First-principles data

formula	case	method	remark	result
PbF₂ (β polymorph), (111) surface	ligand transfer F* + SiHCl(CH3)2 → Cl* + SiHF(CH3)2, which hands Cl to a top Pb atom (originally bonded to 7 F), surface area of 1.35 nm² per cell	RPBE//r2SCAN+rVV10	not checked against measurements; may include a rearrangement of the surface; other bonds change too	ΔE_r from isolated reactants to desorbed products 0.49 eV; desorption energy of the volatile product 0.41 eV
GaN(10-10), with one NH2 on each top Ga and one H on each top N	reaction N-H* + WF6 → N-WF5* + HF (first ligand exchange), 0.99 nm² cell	HSE06-D3(BJ)//r2SCAN+rVV10	not checked against measurements; other bonds change too	ΔE from infinitely separated reactants to infinitely separated products -1.52 eV; pre-desorption reaction energy E_rxn (vs. separated reactants) -1.98 eV; E_des of the gas-phase product 0.46 eV